Simulation summary

ferroelectric Pca2_1 Hf0.5Zr0.5O2(111) film sandwiched between Ru(0001) electrodes under short-circuit conditions, 6 cation planes thick, ordered alloy, hcp Ru strained to fit the film, abrupt single-domain model, polarization counted from cubic fluorite, with Mo in place of all the outermost cations and 1 O added for each outermost cation at its top interface, polarized away from the top interface
functional: HSE06 band edges on the r2SCAN+rVV10 line-up
remark: this method missed its lab check
n-type Schottky barrier with polarisation pointing away from the interface: 2.92 eV
Φn (P pointing toward the interface): 2.54 eV
φBp at the interface where P points from the electrode into the film: 2.84 eV
hole barrier height for polarization directed toward the interface: 3.22 eV

amorphous indium zinc oxide (1:5 In:Zn) with one O replaced by Cl
functional: HSE
remark: a learned potential made the glass; not checked against measurements; a lower hop is often missed; one hop doesn't show how mobile it is; the sites that gave a value needn't be typical
site-to-site standard deviation of the lowest single-hop migration barrier of Cl in charge state +1: 0.79 eV

HfO4Zr (No. 7), Ti_{Hf}–H_{i} complex, polar orthorhombic phase, Hf and Zr in alternate (001) planes, charge 0, spin 1/2, about C1 symmetry, nucleus: Ti with 7 O at 2.08 to 2.36 Å and 1 H at 2.30 Å, part of the defect and with the most spin
functional: HSE
remark: transition-metal guests' couplings missed their lab check; much of the isotropic part may be the PAW potential's error; the orbital term is left out, and may be large
⁴⁷Ti principal hyperfine coupling constant (smallest in magnitude): 20.5 MHz
⁴⁷Ti hyperfine matrix eigenvalue with the second-largest absolute value: 34.3 MHz
principal value of A(⁴⁷Ti) with the largest magnitude: 80.6 MHz
core-polarization contribution to the ⁴⁷Ti isotropic hyperfine coupling: 61.8 MHz

monoclinic HfO2(-111) with hydroxyl coverages of 2.3 OH/nm² (terminal) and 2.3 OH/nm² (bridging), reaction O-Ta(NtBu)(NEt2)2* + H2O → O-Ta(NtBu)(NEt2)(OH)* + HNEt2 (co-reactant's ligand exchange; following O-H* + Ta(NtBu)(NEt2)3 → O-Ta(NtBu)(NEt2)2* + HNEt2; the grafted Ta is bonded to two O of the surface), in-plane supercell area 1.31 nm²
functional: r2SCAN+rVV10
QTAIM (Bader) charge of the reacting Hf atom at the transition state: 2.73 e
QTAIM (Bader) charge of the reacting Ta atom at the transition state: 2.68 e
QTAIM (Bader) charge of the reacting N atom at the transition state: -1.25 e
QTAIM (Bader) charge of the reacting O atom at the transition state: -1.26 e
QTAIM (Bader) charge of the reacting H atom at the transition state: 0.58 e

shorted capacitor of polar (Pca21) Hf0.5Zr0.5O2 (001) on Ti-ended TiN(111) and under Nb-ended NbN(111), 8 cation planes thick, ordered alloy, rock-salt TiN and rock-salt NbN strained to fit the film, abrupt single-domain model, polarization counted from cubic fluorite, polarized toward the top interface, planes counted from the interface that the polarization points away from
functional: r2SCAN+rVV10
remark: not checked against measurements; an electrode reconstructed
layer-averaged cation Bader charge (cation layer 1): 2.18 e
layer-averaged cation Bader charge (cation layer 2): 2.67 e
layer-averaged cation Bader charge (cation layer 3): 2.67 e
layer-averaged cation Bader charge (cation layer 4): 2.67 e
layer-averaged cation Bader charge (cation layer 5): 2.67 e
layer-averaged cation Bader charge (cation layer 6): 2.66 e

decomposition of surface-bound SiBr3N(CH3)2 to surface-bound N(CH3)2 and SiBr3 on silicon-terminated Mo5Si3(110)
functional: r2SCAN+rVV10//rev-vdW-DF2
remark: not checked against measurements
ΔrE for separately adsorbed species: -1.23 eV

pre-reactive complex in the gas-phase reaction of Zn(C2H5)2 with (CH3)3CNH2 forming Zn((CH3)3CNH)(C2H5) and C2H6, spin multiplicity 1
functional: r2SCAN-D4//ωB97X-D3(BJ)
remark: not checked against measurements
enthalpy minus the summed enthalpies of the isolated reactants, all at 298 K: -47.6 kJ mol⁻¹

a-InGaZnO (In:Ga:Zn = 2:1:3), O atom (neighbours Zn at 1.94 Å (which has 3 O), Zn at 1.97 Å (3 O), Zn at 2.01 Å (4 O), Zn at 2.06 Å (4 O); 3.24 Å from the defect) at an O vacancy (charge 0; the missing O was bonded to 2 In and 2 Zn; nearest metals In at 1.3 Å, Zn at 2.1 Å, In at 2.4 Å, Zn at 3.1 Å and Zn at 3.1 Å), broadening width 1 eV, energies corrected to reproduce the experimental peak in ZnO
functional: LAK with a full core hole on r2SCAN geometries
remark: such values missed their lab check; a learned potential made the glass
oxygen K-edge XAS onset (0.25 Mb cross-section threshold): 531.83 eV
intensity-weighted mean energy of the O K-edge absorption (528–548 eV): 538.28 eV
O K-edge XAS peak position (1st of 4 peaks): 533.1 eV
O K-edge absorption peak energy (2nd of 4 peaks): 535.1 eV
O K-edge XANES peak position (peak 3 of 4): 537.0 eV
O K-edge XAS peak position (4th of 4 peaks): 541.9 eV

the reaction Al(iPr-amd)(CH3)2* → Al(CH3)2* + iPr-amd* on Al-terminated Ni2Al3(10-11), iPr-amd: N,N'-diisopropylacetamidinate
functional: optB88-vdW//rev-vdW-DF2
remark: this method puts whole depositions too far uphill
ΔrE for separately adsorbed species: -0.17 eV

monoclinic O2Zr, Sr_{Zr} center, charge -1, spin 1/2, about C1 symmetry, nucleus: Zr with 7 O at 2.05 to 2.26 Å, 6.83 Å from the atom with the most spin
functional: r2SCAN on HSE06 geometries
remark: this charge is never the stable one; the isotropic part is numerically unsure by about 3 MHz; the isotropic part lacks core polarization; in a test radical the isotropic part was over 25% off the all-electron value
a_iso(⁹¹Zr): -1.94 MHz

In-Ga-O in the amorphous phase (In:Ga at. ratio 1:2), O atom (bonded to 2 In and 2 Ga; 2.80 Å from the defect) at an O vacancy holding two H (charge 0; as two H on metals; the missing O was bonded to 3 Ga; nearest metals Ga at 1.9 Å, Ga at 2.3 Å, Ga at 2.4 Å, Ga at 2.9 Å and Ga at 3.0 Å)
functional: LAK on r2SCAN geometries
remark: such values missed their lab check; a learned potential made the glass
electric quadrupole coupling constant C_Q of the O-17 nucleus: 4.15 MHz

Al-doped tetragonal (P42/nmc) ZrO2 with Al on 12.5% of cation sites and compensating vacancies on 3.12% of O sites, +2% biaxial strain relative to the polar phase's (111) plane, lowest-energy orientation for this phase, one Zr28Al4O62 SQS cell
functional: r2SCAN+rVV10
remark: the tetragonal cell is distorted, and is tetragonal only on average
density ρ: 5.588 g/cc
effective phonon frequency of the polar modes: 270 1/cm